Ge1 Mg2 O6 Sn1 (Cc), +1.5% biaxial strain in the (100) plane | DFT (r2SCAN) (remark: doubtful) | hole effective mass (harmonic mean over directions) 5.391 m_0
C3 Si2 Sn1 (Imm2) | DFT (r2SCAN) | hole effective mass (harmonic mean over directions) 0.571 m_0
Mg6 O7 Zn1 (C2/m), +0.5% biaxial strain in the (100) plane | DFT (PBEsol) | hole effective mass (harmonic mean over directions) 1.337 m_0 | E(ε) − E(0) 0.457 meV/atom | average in-plane stress (σxx + σyy)/2 (tensile > 0) 1.861 GPa
K1 La1 O6 Ti2 (Fm3̄m) | mBJ (remark: doubtful) | hole effective mass (harmonic mean over directions) 1.460 m_0
Sc2InAl2N5 (R-3m), +3% shear strain between [11-20] and [1-100] | DFT (PBE) | hole effective mass (harmonic mean over directions) 0.725 m_0 | E(ε) − E(0) 4.214 meV/atom | τ 4.242 GPa
Nb1 O8 Rb3 (I4̄2m) | DFT (LDA) (remark: doubtful) | hole effective mass (harmonic mean over directions) 4.324 m_0
B-Nb₂O₅, +2% uniaxial strain along [010] | GLLB-SC | hole effective mass (harmonic mean over directions) 3.156 m_0
Al1 Ga1 O3 (R3c) | AM05 | hole effective mass (harmonic mean over directions) 1.536 m_0
brannerite-type ZnV₂O₆ (C2/m) | DFT (PBEsol) | hole effective mass (harmonic mean over directions) 1.208 m_0
ordered HfS₀.₅Se₁.₅, two-dimensional (2D) nanosheet | DFT (PBEsol) | hole effective mass (harmonic mean over directions) 0.174 m_0
Al2 Ga1 In2 P5 (C2) | DFT (PBEsol) | hole effective mass (harmonic mean over directions) 0.251 m_0
Mo2 S6 W1 (Cm) | vdW-DF2 | hole effective mass (harmonic mean over directions) 0.755 m_0
orthorhombic ZnSiN₂, +1.5% uniaxial strain along [100] | DFT (PBEsol) | hole effective mass (harmonic mean over directions) 1.150 m_0 | E(ε) − E(0) 2.189 meV/atom | stress along the uniaxial loading direction (positive for tension) 4.680 GPa
Lu1 O8 Sc1 Ta2 (P2), -1.5% uniaxial strain along [001] | DFT (PBEsol) | hole effective mass (harmonic mean over directions) 2.232 m_0
ScInO3 (P63/mmc), on the lattice of ScGaO3 | DFT (LDA) | hole effective mass (harmonic mean over directions) 1.267 m_0
Hf1 S2 Se2 Zr1 (Cm) | DFT (PBE) | hole effective mass (harmonic mean over directions) 0.293 m_0
quartz (SiO₂) (P3₁21), +1.5% biaxial strain in the (0001) plane, other dimensions held | PBE+D4 (remark: doubtful) | hole effective mass (harmonic mean over directions) 3.785 m_0
Hf2 Li6 O7 (C2/c), +1.5% biaxial strain in the (001) plane | DFT (PBE) (remark: doubtful) | hole effective mass (harmonic mean over directions) 1.293 m_0
Cd3 Cu2 P10 (R3m), -1% uniaxial strain along [1-100] | DFT (PBE) (remark: doubtful) | hole effective mass (harmonic mean over directions) 0.466 m_0
Co1 S1 Sb1 (P2₁3), -0.5% uniaxial strain along [001] | DFT (PBE) (remark: doubtful) | hole effective mass (harmonic mean over directions) 0.509 m_0
Au1 K1 S5 (Ibam), +2.4% shear strain between [010] and [001] | DFT (PBEsol) (remark: doubtful: the differences between the cells may be largely numerical noise or rounding) | hole effective mass (harmonic mean over directions) 1.674 m_0
As2 Ga3 P1 (Imm2) | DFT (r2SCAN) | hole effective mass (harmonic mean over directions) 0.138 m_0
β-Si3N4 (P63/m), -0.75% biaxial strain in the (0001) plane | DFT (PBE) | hole effective mass (harmonic mean over directions) 1.012 m_0 | E(ε) − E(0) 2.106 meV/atom | average in-plane stress (σxx + σyy)/2 (tensile > 0) -4.144 GPa
ZrSi3O8 (C2) | DFT (PBEsol) (remark: doubtful) | hole effective mass (harmonic mean over directions) 3.509 m_0